Calculated properties

* Pca2_1 ZrO2 (011) slab in vacuum (8 cation layers), polar axis c, at -3% biaxial strain, with 1 × (OH⁻ added on the positive face and H⁺ added on the negative face) per 36 Å² cell: r²SCAN+rVV10 (remark: not checked against measurements; it may have no barrier to the lower form; sensitive to the arrangement of H; only metastable) vacuum level at the polarization's positive face minus that at its negative face 1.02 eV
* Pca2_1 HfO2 (001) slab in vacuum (6 cation layers), polar axis c, with 4 H2O taken up on each face per 26 Å² cell, faces named by its polarization as cut: r²SCAN on r²SCAN+rVV10 geometries (remark: not checked against measurements; the film left that phase as it relaxed, and what it became depends on the search; some molecules are loosely bound and turn easily; sensitive to the arrangement of H) vacuum level at the polarization's positive face minus that at its negative face -0.63 eV
* a free-standing (101) film of 8 cation layers cut from polar orthorhombic (Pca21) Hf0.5Zr0.5O2, polar axis c, Hf and Zr in alternate planes, with 1 × (O²⁻ added on the positive face and O²⁻ taken off on the negative face) per 37 Å² cell: r²SCAN+rVV10 (remark: not checked against measurements; it may have no barrier to the lower form; only metastable) vacuum level at the polarization's positive face minus that at its negative face 2.43 eV, change in ionisation energy from the bare film (from the bulk band edge, mean of both faces) -0.34 eV